First-principles data

* gaseous tert-butanethiol (tBuSH), S atom (bonded to H and C), gas phase, single molecule: r²SCAN+rVV10 S–H bond length 1.34 angstrom, S–C bond length 1.85 angstrom
* (101)-oriented α-cristobalite SiO2 with a single-silanol surface concentration of 4.9 × 10¹⁴ cm⁻², S atom (in a molecule with no bond to the surface; bonded to H and C; accepting an H bond from O) of intact adsorbed BuSH, adsorbed at a surface density of 0.61 × 10¹⁴ per cm²: r²SCAN+rVV10 S–H bond length 1.34 angstrom, S–C bond length 1.83 angstrom, H···A distance as acceptor A in O–H···A 2.47 angstrom, height h above the top non-H atom of the adsorbate-free slab 1.2 angstrom
* amorphous HfO2 surface with OH at an areal density of 6.7 nm⁻², S atom (bonded to 2 H, and to Hf of the surface) of intact adsorbed H2S, adsorbed at a surface density of 0.84 × 10¹⁴ per cm²: r²SCAN+rVV10 (remark: one small patch, and a learned potential made the glass) S–H bond length 1.35 angstrom, adsorbate–surface S–Hf bond length 3.04 angstrom, height h above the top non-H atom of the adsorbate-free slab -1.1 angstrom
* clean TiN(100) slab, S atom (bonded to H and C, and to Ti of the surface) of intact adsorbed BuSH, adsorbed at a surface density of 0.86 × 10¹⁴ per cm²: r²SCAN+rVV10 S–H bond length 1.35 angstrom, S–C bond length 1.83 angstrom, adsorbate–surface S–Ti bond length 2.69 angstrom, height h above the top non-H atom of the adsorbate-free slab 2.6 angstrom
* clean RuAl(110) slab, S atom (bonded to 2 H, and to 2 Ru of the surface) of intact adsorbed H2S, adsorbed at a surface density of 1.00 × 10¹⁴ per cm²: r²SCAN+rVV10 (remark: at best metastable, as a reacted form is lower) S–H bond length 1.36 angstrom, adsorbate–surface S–Ru bond length 2.31 angstrom, height h above the top non-H atom of the adsorbate-free slab 1.9 angstrom
* clean GaAs(110) slab, S atom (bonded to H and C, and to Ga of the surface) of intact adsorbed EtSH, adsorbed at a surface density of 0.74 × 10¹⁴ per cm²: r²SCAN+rVV10 S–H bond length 1.37 angstrom, S–C bond length 1.83 angstrom, adsorbate–surface S–Ga bond length 2.50 angstrom, height h above the top non-H atom of the adsorbate-free slab 1.6 angstrom
* hydroxylated monoclinic ZrO2(-111) surface (4.5 bridging OH/nm²), S atom (bonded to H and C, and to Zr of the surface; donating an H bond to O) of intact adsorbed EtSH, adsorbed at a surface density of 0.75 × 10¹⁴ per cm²: r²SCAN+rVV10 (remark: at best metastable, as a reacted form is lower) S–H bond length 1.36 angstrom, S–C bond length 1.83 angstrom, adsorbate–surface S–Zr bond length 2.90 angstrom, H···O distance of the donated hydrogen bond 2.08 angstrom, height h above the top non-H atom of the adsorbate-free slab 1.2 angstrom